| formula | space group | method | distance to the next valence band [eV] |
|---|---|---|---|
| C14H20O8 | C2 | r2SCAN+rVV10 | 0.34 |